Simulation summary

crystal; case; functional; remark; result
vanadium–rubidium neutral-atom pair in isolation; lowest-energy state found, zero impact parameter, as a function of c.m. collision energy; scalar-relativistic PBE0; not checked against measurements; "distance of closest approach at 1 eV 2.248 Å; distance of closest approach at 3 eV 1.940 Å; distance of closest approach at 10 eV 1.629 Å; distance of closest approach at 30 eV 1.352 Å; distance of closest approach at 100 eV 1.057 Å; distance of closest approach at 300 eV 0.810 Å"
cobalt–lead neutral-atom pair in isolation; lowest-energy state found, zero impact parameter, as a function of c.m. collision energy; scalar-relativistic LDA; "not checked against measurements; lacks spin-orbit coupling, which matters here"; "distance of closest approach at 1 eV 1.811 Å; distance of closest approach at 3 eV 1.741 Å; distance of closest approach at 10 eV 1.593 Å; distance of closest approach at 30 eV 1.392 Å; distance of closest approach at 100 eV 1.137 Å"
strontium–indium neutral-atom pair in isolation; lowest-energy state found, zero impact parameter, as a function of c.m. collision energy; scalar-relativistic CCSD(T); not checked against measurements; "distance of closest approach at 1 eV 2.565 Å; distance of closest approach at 3 eV 2.256 Å; distance of closest approach at 10 eV 1.882 Å; distance of closest approach at 30 eV 1.543 Å; distance of closest approach at 100 eV 1.201 Å; distance of closest approach at 300 eV 0.934 Å"
neon–potassium neutral-atom pair in isolation; lowest-energy state found, zero impact parameter, as a function of c.m. collision energy; scalar-relativistic r2SCAN; not checked against measurements; "distance of closest approach at 1000 eV 0.3841 Å; distance of closest approach at 3000 eV 0.2339 Å"
an isolated pair of neutral Ru and La atoms; lowest electronic state found, head-on collision, by centre-of-mass energy; scalar-relativistic MP2; not checked against measurements; "distance of closest approach at 30 eV 1.395 Å; distance of closest approach at 100 eV 1.183 Å; distance of closest approach at 300 eV 0.966 Å; distance of closest approach at 1000 eV 0.716 Å"
rubidium–iridium neutral-atom pair in isolation; lowest-energy state found, zero impact parameter, as a function of c.m. collision energy; scalar-relativistic ωB97M-V; not checked against measurements; "distance of closest approach at 300 eV 0.944 Å; distance of closest approach at 1000 eV 0.702 Å; distance of closest approach at 3000 eV 0.516 Å"
vanadium–palladium neutral-atom pair in isolation; lowest-energy state found, zero impact parameter, as a function of c.m. collision energy; scalar-relativistic PBE0; not checked against measurements; "distance of closest approach at 1 eV 1.733 Å; distance of closest approach at 3 eV 1.639 Å; distance of closest approach at 10 eV 1.461 Å; distance of closest approach at 30 eV 1.263 Å; distance of closest approach at 100 eV 1.025 Å; distance of closest approach at 300 eV 0.807 Å"
niobium–molybdenum neutral-atom pair in isolation; lowest-energy state found, zero impact parameter, as a function of c.m. collision energy; scalar-relativistic MP2; "not checked against measurements; far from CCSD(T), as second order isn't enough"; distance of closest approach at 30 eV 1.306 Å
Mn–Mn pair (neutral atoms, isolated); lowest-energy state found, zero impact parameter, as a function of c.m. collision energy; scalar-relativistic ωB97M-V; not checked against measurements; distance of closest approach at 3000 eV 0.3501 Å
oxygen–zirconium neutral-atom pair in isolation; lowest-energy state found, zero impact parameter, as a function of c.m. collision energy; scalar-relativistic r2SCAN; "not checked against measurements; r2SCAN's free Zr atom has a configuration that isn't the lowest in CCSD(T)"; "distance of closest approach at 1 eV 1.285 Å; distance of closest approach at 3 eV 1.252 Å; distance of closest approach at 10 eV 1.167 Å; distance of closest approach at 30 eV 1.028 Å; distance of closest approach at 100 eV 0.834 Å"
molybdenum–osmium neutral-atom pair in isolation; lowest-energy state found, zero impact parameter, as a function of c.m. collision energy; scalar-relativistic PBE0; not checked against measurements; "distance of closest approach at 300 eV 0.945 Å; distance of closest approach at 1000 eV 0.718 Å; distance of closest approach at 3000 eV 0.527 Å"
niobium–tantalum neutral-atom pair in isolation; lowest-energy state found, zero impact parameter, as a function of c.m. collision energy; scalar-relativistic LDA; "not checked against measurements; lacks spin-orbit coupling, which matters here"; "distance of closest approach at 1 eV 1.632 Å; distance of closest approach at 3 eV 1.592 Å; distance of closest approach at 10 eV 1.496 Å; distance of closest approach at 30 eV 1.350 Å; distance of closest approach at 100 eV 1.139 Å"
copper–technetium neutral-atom pair in isolation; lowest-energy state found, zero impact parameter, as a function of c.m. collision energy; scalar-relativistic Hartree-Fock; not checked against measurements; "distance of closest approach at 1000 eV 0.606 Å; distance of closest approach at 3000 eV 0.4311 Å"
neon–cesium neutral-atom pair in isolation; lowest-energy state found, zero impact parameter, as a function of c.m. collision energy; scalar-relativistic MP2; not checked against measurements; "distance of closest approach at 1 eV 2.294 Å; distance of closest approach at 3 eV 1.987 Å; distance of closest approach at 10 eV 1.636 Å; distance of closest approach at 30 eV 1.300 Å; distance of closest approach at 100 eV 0.990 Å; distance of closest approach at 300 eV 0.755 Å"
calcium–platinum neutral-atom pair in isolation; lowest-energy state found, zero impact parameter, as a function of c.m. collision energy; scalar-relativistic r2SCAN; "not checked against measurements; lacks spin-orbit coupling, which matters here"; "distance of closest approach at 1 eV 1.693 Å; distance of closest approach at 3 eV 1.634 Å; distance of closest approach at 10 eV 1.500 Å; distance of closest approach at 30 eV 1.317 Å; distance of closest approach at 100 eV 1.075 Å"
potassium–zinc neutral-atom pair in isolation; lowest-energy state found, zero impact parameter, as a function of c.m. collision energy; scalar-relativistic Hartree-Fock; not checked against measurements; "distance of closest approach at 1000 eV 0.514 Å; distance of closest approach at 3000 eV 0.3427 Å"